amorphous SiO2 surface bearing 4.1 OH per square nanometer, etch step (*O)2SiF2 + H2O(g) + H2O(g) → (*O)SiF2(OH) + *OH + H2O(g) (H2O breaking the Si-O back bond, with a second H2O as the proton's relay; once the site has reacted with 1 HF), at the Si that starts bonded to F at 1.57, F at 1.58, O at 1.60 and O at 1.61 Å, whose 1.61 Å bond breaks, 1.45 nm² cell | transition-state theory on rev-vdW-DF2//r2SCAN+rVV10 (remark: r2SCAN+rVV10 missed its lab check on barriers; one patch of a glass that a learned potential made; one site of one small amorphous model; the surface is metastable, as it has a lower form) | log10 of the elementary-step rate constant in s⁻¹ from the adsorbed state at T = 25 °C -3.0 | log10 of the elementary-step rate constant in s⁻¹ from the adsorbed state at T = 250 °C 2.7 | log10 of the elementary-step rate constant in s⁻¹ from the adsorbed state at T = 600 °C 5.7
otherwise H-passivated Ge(001)-2×1 surface, reaction PH2C(CH3)3(g) → PHC(CH3)3* + H* (dissociative adsorption) at the two atoms of one dimer (bare Ge and bare Ge), 2.56 nm² cell | transition-state theory on r2SCAN+rVV10 (remark: this method missed its lab check on barriers) | log10 k_ads→TS (k in s⁻¹) at 300 °C 6.4 | log10 k_ads→TS (k in s⁻¹) at 400 °C 7.4 | log10 k_ads→TS (k in s⁻¹) at 500 °C 8.1
otherwise clean Si(001)-2×1, reaction SiH2* → Si* + H2(g) (elimination from an adsorbed fragment; the group's H leaves with one of its own H atoms) bridging the two atoms of one dimer (Si and Si), 2.36 nm² cell | transition-state theory on r2SCAN+rVV10 (remark: not checked against measurements; a higher saddle may lie on the way) | log10 k (k in s⁻¹) at 400 °C 1.3 | log10 k (k in s⁻¹) at 600 °C 4.3 | log10 k (k in s⁻¹) at 800 °C 6.3 | log10 k (k in s⁻¹) at 1000 °C 7.6
hydroxylated m-HfO2(-111) with 2.3 terminal and 2.3 bridging OH groups per nm², reaction O-H* + GaEt3 → O-GaEt2* + C2H6 (first ligand exchange), 1.31 nm² cell | transition-state theory on ωB97M-V//r2SCAN+rVV10 (remark: r2SCAN+rVV10 missed its lab check on barriers; a higher saddle may lie on the way; other bonds change too) | log10 k_ads→TS (k in s⁻¹) at 100 °C 1.4 | log10 k_ads→TS (k in s⁻¹) at 200 °C 3.7 | log10 k_ads→TS (k in s⁻¹) at 300 °C 5.3 | log10 k_ads→TS (k in s⁻¹) at 400 °C 6.4
otherwise clean 1 ML Ge/Si(001)-(2×1), reaction SnH2* → Sn* + H2(g) (elimination from an adsorbed fragment; the group's H leaves with one of its own H atoms) bridging the two atoms of one dimer (Ge and Ge), 2.36 nm² cell | transition-state theory on rev-vdW-DF2//r2SCAN+rVV10 (remark: not checked against measurements; the surface rearranged as it relaxed) | log10 kIS→TS (k in s⁻¹, IS = start of the path) at 400 °C 7.4 | log10 kIS→TS (k in s⁻¹, IS = start of the path) at 600 °C 8.7 | log10 kIS→TS (k in s⁻¹, IS = start of the path) at 800 °C 9.5 | log10 kIS→TS (k in s⁻¹, IS = start of the path) at 1000 °C 10.1
hydroxylated β-Ga2O3(010) with a terminal-OH coverage of 5.8 per nm² and a bridging-OH coverage of 5.8 per nm², reaction O-H* + O-Sn(NMe2)3* → (O)2Sn(NMe2)2* + HNMe2 (later ligand exchange; following O-H* + Sn(NMe2)4 → O-Sn(NMe2)3* + HNMe2; the grafted Sn is bonded to one O and one OH of the surface), 1.37 nm² cell | transition-state theory on rev-vdW-DF2//r2SCAN+rVV10 (remark: r2SCAN+rVV10 missed its lab check on barriers; a higher saddle may lie on the way; the products lie above the transition state) | log10 kIS→TS (k in s⁻¹, IS = start of the path) at 100 °C 10.6 | log10 kIS→TS (k in s⁻¹, IS = start of the path) at 200 °C 11.0 | log10 kIS→TS (k in s⁻¹, IS = start of the path) at 300 °C 11.3 | log10 kIS→TS (k in s⁻¹, IS = start of the path) at 400 °C 11.4
InF3(01-12) surface, ligand transfer F* + Hacac → acac* + HF, which hands acac to a top In atom (originally bonded to 6 F), 1.17 nm² cell | transition-state theory on r2SCAN+rVV10 (remark: this method missed its lab check on barriers; the barrier may be largely the molecule's release from another site; the products lie above the transition state) | log10 k_ads→TS (s⁻¹) at 150 °C, adsorbed state as reactant 5.0 | log10 k_ads→TS (s⁻¹) at 250 °C, adsorbed state as reactant 6.6 | log10 k_ads→TS (s⁻¹) at 350 °C, adsorbed state as reactant 7.7
otherwise bare Si(001)-(2×1), reaction H* + H* → H2(g) (recombinative desorption) at neighbouring atoms of two dimers in one row (Si-H and Sn-H), 2.36 nm² cell | transition-state theory on RPBE//r2SCAN+rVV10 (remark: r2SCAN+rVV10 missed its lab check on barriers; a state with two lone dangling bonds may have a lower, spin-polarized form) | log10 k (k in s⁻¹) at 400 °C 4.8 | log10 k (k in s⁻¹) at 600 °C 6.8 | log10 k (k in s⁻¹) at 800 °C 8.0 | log10 k (k in s⁻¹) at 1000 °C 8.8
AlN(10-10), with one NH2 on each top Al and one H on each top N, reaction N-H* + TiCl4 → N-TiCl3* + HCl (first ligand exchange), 0.93 nm² cell | transition-state theory on ωB97M-V//r2SCAN+rVV10 (remark: r2SCAN+rVV10 missed its lab check on barriers; other bonds change too; the products lie above the transition state) | log10 k_ads→TS (k in s⁻¹) at 100 °C 4.1 | log10 k_ads→TS (k in s⁻¹) at 200 °C 5.8 | log10 k_ads→TS (k in s⁻¹) at 300 °C 7.0 | log10 k_ads→TS (k in s⁻¹) at 400 °C 7.8
GaN(10-10), with one NH2 on each top Ga and one H on each top N, reaction N-H* + SiMe3(NMe2) → N-SiMe3* + HNMe2 (first ligand exchange), 0.99 nm² cell | transition-state theory on HSE06-D3(BJ)//r2SCAN+rVV10 (remark: r2SCAN+rVV10 missed its lab check on barriers) | log10 k_ads→TS (k in s⁻¹) at 100 °C -10.7 | log10 k_ads→TS (k in s⁻¹) at 200 °C -5.7 | log10 k_ads→TS (k in s⁻¹) at 300 °C -2.5 | log10 k_ads→TS (k in s⁻¹) at 400 °C -0.2
otherwise H-covered GaN(0001), reaction CH3* + H* → CH4(g) (recombinative desorption) at two neighbouring top atoms (B-CH3 and Ga-H), H on three top atoms in four, 1.05 nm² cell | transition-state theory on rev-vdW-DF2//r2SCAN+rVV10 (remark: r2SCAN+rVV10 missed its lab check on barriers) | log10 k (s⁻¹) for barrier crossing starting from an intermediate, 700 °C 2.3 | log10 k (s⁻¹) for barrier crossing starting from an intermediate, 900 °C 4.2 | log10 k (s⁻¹) for barrier crossing starting from an intermediate, 1100 °C 5.6
H-passivated Si(001)-(2×1) with one Sb atom immediately below the reaction site, reaction H* + H* → H2(g) (recombinative desorption) at neighbouring atoms of two dimers in one row (Si-H and Si-H), 2.36 nm² cell | transition-state theory on HSE06-D3(BJ)//r2SCAN+rVV10 (remark: r2SCAN+rVV10 missed its lab check on barriers; its electronic state is in doubt) | log10 k (k in s⁻¹) at 400 °C 2.7 | log10 k (k in s⁻¹) at 600 °C 5.2 | log10 k (k in s⁻¹) at 800 °C 6.7 | log10 k (k in s⁻¹) at 1000 °C 7.8
4H-SiC(0001):H, reaction H* + H* → H2(g) (recombinative desorption) at two neighbouring top atoms (Si-H and Si-H), 0.98 nm² cell | transition-state theory on RPBE//r2SCAN+rVV10 (remark: r2SCAN+rVV10 missed its lab check on barriers; a spin crossing wasn't calculated) | log10 k (k in s⁻¹) at 1100 °C 4.6 | log10 k (k in s⁻¹) at 1350 °C 6.3 | log10 k (k in s⁻¹) at 1600 °C 7.5
SnF4(001), ligand transfer F* + Al(CH3)3 → CH3* + AlF(CH3)2, which hands CH3 to a top Sn atom (originally bonded to 6 F), 1.65 nm² cell | transition-state theory on rev-vdW-DF2//r2SCAN+rVV10 (remark: r2SCAN+rVV10 missed its lab check on barriers; a higher saddle may lie on the way; a lower path may exist; its electronic state is in doubt) | log10 k_ads→TS (s⁻¹) at 150 °C, adsorbed state as reactant 6.7 | log10 k_ads→TS (s⁻¹) at 250 °C, adsorbed state as reactant 7.7 | log10 k_ads→TS (s⁻¹) at 350 °C, adsorbed state as reactant 8.4
amorphous Si3N4 with NH2 and NH surface densities of 4.3 and 4.3 nm⁻², etch step (*N)3SiF + HF(g) + NH3(g) → (*N)2SiF2 + *NH + NH3(g) (HF breaking the Si-N back bond, with NH3 as the proton's relay), at the Si that starts bonded to F at 1.60, N at 1.73, N at 1.76 and N at 1.78 Å, whose 1.73 Å bond breaks, 1.16 nm² cell | transition-state theory on rev-vdW-DF2//r2SCAN+rVV10 (remark: r2SCAN+rVV10 missed its lab check on barriers; a higher saddle may lie on the way; its edge-sharing tetrahedra may be unusually reactive; one patch of a glass that a learned potential made; one site of one small amorphous model; other bonds change too; the surface is metastable, as it has a lower form) | log10 of the elementary-step rate constant in s⁻¹ from the adsorbed state at T = 25 °C -9.5 | log10 of the elementary-step rate constant in s⁻¹ from the adsorbed state at T = 250 °C -0.2 | log10 of the elementary-step rate constant in s⁻¹ from the adsorbed state at T = 600 °C 4.7
amorphous InGaZnO4 with 6.9 OH groups per square nanometer, reaction O-Zr(NEtMe)3* + H2O → O-Zr(NEtMe)2(OH)* + HNEtMe (co-reactant's ligand exchange; following O-H* + Zr(NEtMe)4 → O-Zr(NEtMe)3* + HNEtMe; the grafted Zr is bonded to one O and one OH of the surface), 1.16 nm² cell | transition-state theory on rev-vdW-DF2//r2SCAN+rVV10 (remark: r2SCAN+rVV10 missed its lab check on barriers; a barrierless path may exist; a lower path may exist; one patch of a glass that a learned potential made) | log10 k_ads→TS (k in s⁻¹) at 100 °C 9.8 | log10 k_ads→TS (k in s⁻¹) at 200 °C 10.4 | log10 k_ads→TS (k in s⁻¹) at 300 °C 10.7 | log10 k_ads→TS (k in s⁻¹) at 400 °C 11.0